| Compound | Symmetry | System | Method | Remark | Result |
|---|---|---|---|---|---|
| PdSi2 | I4/mcm | - | DFT-PBEsol | - | N(E) within ~0.2 eV of E$_{F}$ 0.360 states/eV per atom; Voigt–Reuss–Hill shear modulus 36.83 GPa; VRH Young's modulus 102.2 GPa; c$_{11}$ 272.8 GPa; c$_{12}$ 92.19 GPa; c$_{13}$ 102.7 GPa |
| MnFeCr4S8 | F-43m | -3% uniaxial strain along [110] | DFT-PBEsol | not the ground state | calculated electronic band gap 0.0 eV |
| Nb$_{4}$TaN$_{5}$ | #187 | (11$\bar{2}$0) biaxial strain, ε = +2.4% | WC | - | N(E) within ~0.2 eV of E$_{F}$ 0.081 states/eV per atom |
| SnTaSeTe3 | P3m1 | - | DFT-r2SCAN | - | N(E) within ~0.2 eV of E$_{F}$ 0.771 states/eV per atom |